Simulation summary

- splitting of Ir(CH₂CHCH₂)₂* into co-products Ir(CH₂CHCH₂)* and CH₂CHCH₂* on the (100) face of iridium: rev-vdW-DF2 (remark: close to its periodic image, so may depend on the cell's size; an earlier saddle may be higher) length of the breaking Ir-C bond in the transition state 3.32 Å, transition-state imaginary-mode wavenumber with immobile slab atoms, sign dropped 176 1/cm, net adsorbate charge at the transition state from Bader analysis -0.31 e, zero-point energy correction to the forward activation energy -0.03 eV